Calculated properties

Q: What does revTPSS give for Si₄GeSn₃ (#35) (+0.8% biaxial strain in the (001) plane)?
A: The mean density of states in a window of roughly ±0.2 eV centred on E_F is 0.034 states/eV per atom, the total energy per atom referenced to zero strain is 1.082 meV atom⁻¹ and the mean in-plane stress σ_∥ (positive = tensile) is 0.825 GPa.

Q: What does PW91 give for Te (#221)?
A: The mean density of states in a window of roughly ±0.2 eV centred on E_F is 0.560 states/eV per atom and the Fermi-surface average of v_F is 15.84 10⁵ m/s.